DFT results

(101)-oriented alpha-cristobalite SiO2 with 4.9 Q3 Si-OH surface sites per nm², band of the bend of OH bonded to Si (the 3rd highest in wavenumber of 3 such; 3 modes per cell) at the reacting site before the step Hf-O-H* + ZrCl4 → Hf-O-ZrCl3* + HCl (earlier: HfCl4 binds at O-H and loses Cl as HCl, then H2O replaces the grafted group's Cl with OH, releasing HCl (three times)), 1.6 nm² cell; GGA-PBEsol (remark: not checked against measurements; less sure, as it couples to atoms that were held; rough, from few k-points); infrared band strength per cell, summed over the two in-plane axes: 91 km/mol
H/Si(100)-(2×1) at 1 ML coverage (one H on each dimerized Si), band of the symmetric C-H stretch of CH2 bonded to C and Si (mixed with the symmetric C-H stretch of CH2 bonded to two C; one mode per cell) at the reacting site after the step Si-H* + Si(nPr)Cl3 → Si-Si(nPr)Cl2* + HCl, 1.2 nm² cell; GGA-PBEsol (remark: not checked against measurements; the product may have lower forms; rough, from few k-points); infrared band strength per cell, summed over the two in-plane axes: 16 km/mol
β-Si3N4(0001) with 6.0 NH2 and 6.0 NH per nm², band of the Si-N stretch of NH2 bonded to Si (mixed with the motion of the slab's own bonds; 2 modes per cell) at the reacting site before the step N-H* + SiMe2(NMe2)2 → N-SiMe(NMe2)2* + CH4, 1.5 nm² cell; GGA-PBEsol (remark: not checked against measurements); integrated IR absorption intensity per cell, polarised along the surface normal: 19 km/mol